Computed values

Compound; Space group; Case; Functional; Result; lab value
tetrataenite (FeNi); -; -; GGA-PBEsol; "cell parameter a 2.473 angstrom; c-axis lattice parameter 3.525 angstrom; calculated density 8.823 g/cm3; average nearest-neighbor distance 2.473 angstrom; shortest interatomic distance 2.473 angstrom"; "a = 2.533, c = 3.582 Å (tetrataenite, tetraauricupride type, primitive tetragonal cell, Z=1); FeNi (tetrataenite, P4/mmm): density = 8.275 g/cm³ (calculated from cell)"
α-lead(IV) oxide; #60; Zn_{Pb}, on 1 of 8 sublattice sites; r²SCAN; "cell parameter a 4.908 angstrom; b 6.032 angstrom; c-axis lattice parameter 5.453 angstrom; mean dopant-site bond length (CN = 6) 2.062 angstrom; change in average atomic volume -1.851 %"; -
Zr3PbO8; #121; -; HSE; "cell parameter a 5.123 angstrom; c-axis lattice parameter 10.61 angstrom"; -
BaCu3S3; #148; P_{S}, on 1 of 12 sublattice sites; r²SCAN; "cell parameter a 6.704 angstrom; c-axis lattice parameter 22.13 angstrom; mean dopant-site bond length (CN = 4) 2.276 angstrom; change in average atomic volume 0.186 %"; -